Computed values

WC gives Ce2AgAuGe2 (P3m1, No. 156) a calculated band gap of 0.00 eV.
LMBJ gives Cd4SSeTe2 (P-4m2) a hole mass (harmonic mean over directions) of 0.369 m_e.